Formula; Space group; System; Method; Mean atomic volume [Å³ per atom]
Al4NPAs2; P-42m; biaxially strained by -1% in the (001) plane; PET-MAD-S 1.6 (machine-learned potential); 18.2
CuPbF6; R-3; -; DFT (PBEsol); 14.8
β-dialuminium titanium pentaoxide; -; -; DFT (PBEsol); 10.2
CdSnSiO5; C2/c; P = 8 GPa; r2SCAN meta-GGA; 11.5
In2Al2As3N; Amm2; -; DFT-LDA; 21.1
LiTaPtZn; F-43m; -; PET-OMat-S (machine-learned potential); 14.7
CsCl-type PdAl; -; -; DFT-LDA; 13.8
Ba4As2HBr; R-3m; biaxially strained by +1.5% in the (0001) plane; DFT (PBEsol); 33.1
delafossite PdCoO2; -; -; DFT-LDA; 9.8
ordered HgSe0.8Te0.2; R3m; uniaxial strain ∥ [0001]: -2.4%; DFT (PBEsol); 29.7
MgZnO2; I41/amd; -; WC; 9.6
CsK2RbAu2P2; Pm; -1% biaxial strain in the (001) plane; r²SCAN+D3(BJ); 29.7